We ran r²SCAN on Cs2AuBi (Cmcm) and found that its volume is 44.6 Å³ per atom. We ran LAK on NiPdIn4 (P4/mmm) and found that its volume is 22.3 Å³ per atom. We ran optB86b-vdW on Li3AsO4 (I-42m) and found that its volume is 10.6 Å³ per atom. When Sr3GeO5 (P-43m) (at a pressure of 20 GPa) is calculated with PBEsol, the volume is 14.0 Å³ per atom. We ran BLYP on TiAgZnAl (Pmmm) and found that its volume is 17.0 Å³ per atom. When Pb2NiF6 (P-3) is calculated with r2SCAN+rVV10, the volume is 13.2 Å³ per atom. When La3In2Al (P-3m1) is calculated with optPBE-vdW, the volume is 30.2 Å³ per atom. We ran HSE06 on RhTeS2 (C2/m) and found that its volume is 20.8 Å³ per atom. When Fe2Pt2Ga (C2/m) is calculated with MACE-MPA-0 (machine-learned potential), the volume is 14.1 Å³ per atom. We ran SCAN+rVV10 on NiRe2O8 (P-3m1) (+1% biaxial strain in the (0001) plane) and found that its volume is 14.9 Å³ per atom. When Sn5Pb2Si3 (R3m) is calculated with HSE06, the volume is 30.9 Å³ per atom. We ran PBEsol on In2S2Se (Imm2) and found that its volume is 26.6 Å³ per atom.